DFT results

Formula & Symmetry & System & Theory & Remark & Result \\
\hline
AlCoMn$_{2}$ & F-43m & +3% biaxial strain in the (110) plane & r2SCAN & doubtful: the run may have ended in a false, metastable or unconverged electronic or spin state & density 6.076 g cm⁻³; mean NN distance 2.536 Å; smallest first-neighbour distance of manganese 2.526 Å; longest Mn–X distance (X = first-shell neighbor) 2.656 Å \\
Zn$_{4}$SnTe$_{2}$Se$_{3}$ & Cm & - & r2SCAN & - & density 5.370 g cm⁻³; mean NN distance 2.523 Å; cell length a 21.18 Å; cell parameter along the b axis 4.200 Å; c-axis lattice parameter 6.166 Å; angle β between the conventional lattice vectors a and c 100.4 deg \\
NiTlF$_{6}$ & R-3 & - & r2SCAN & - & density 6.059 g cm⁻³; mean NN distance 1.899 Å; c-axis lattice parameter 14.00 Å; mean distance between the nickel site and the 6 closest atoms 1.860 Å \\
MgCd4Te2S3 & Cm & - & r2SCAN & - & density 4.809 g cm⁻³; mean NN distance 2.574 Å; cell length a 22.42 Å; cell parameter along the b axis 4.337 Å; c-axis lattice parameter 6.088 Å; angle β between the conventional lattice vectors a and c 105.7 deg \\
SnMnCd & P4/nmm & - & r2SCAN+rVV10 & not the ground state & density 7.484 g cm⁻³; mean NN distance 2.832 Å; cell length a 4.340 Å; c-axis lattice parameter 6.739 Å; mean distance between the cadmium site and the 8 closest atoms 3.017 Å \\
TaTi$_{5}$ & P-1 & - & r2SCAN & - & density 6.697 g cm⁻³; mean NN distance 2.737 Å; cell length a 2.854 Å; cell parameter along the b axis 5.453 Å; c-axis lattice parameter 7.101 Å; mean distance between the tantalum site and the 8 closest atoms 2.778 Å \\
Re$_{2}$WS$_{2}$Se$_{4}$ & Cm & - & r2SCAN+D3(BJ) & - & density 8.770 g cm⁻³; mean NN distance 2.436 Å; cell length a 16.04 Å; cell parameter along the b axis 3.154 Å; c-axis lattice parameter 7.509 Å; angle β between the conventional lattice vectors a and c 111.1 deg \\
Sc$_{2}$AsN & P4/mmm & - & PBEsol & - & density 4.725 g cm⁻³; mean NN distance 2.497 Å; cell length a 3.531 Å; c-axis lattice parameter 5.040 Å; mean distance between the scandium site and the 6 closest atoms 2.505 Å \\